Compound, Space group, System, Functional, Remark, Result
Mo3Ta on amorphous Al2O3, -, -, r2SCAN with HSE06 band edges, a learned potential made the glass; doubtful, p-SBH 4.42 eV
orthorhombic perovskite lanthanum scandate, -, -, DFT (r2SCAN), -, r2SCAN electronic dielectric constant 4.63
monoclinic CuCdGaS3, Cm, (010) face, DFT (r2SCAN), -, γ_surf 0.44 J/m²
monolayer bismuth telluride in contact with copper (110), -, -, r2SCAN+rVV10 with HSE06 band edges, "this method failed a lab check: a barrier's change between two contacts, against spectra", p-SBH 1.42 eV